First-principles data

Cs2SnI6 (space group Fm-3m), (111) surface, 20.0 Å film by GGA-PBE (remark: doubtful: it includes the strain energy of another functional's geometry) => γ_surf 0.07 J m⁻²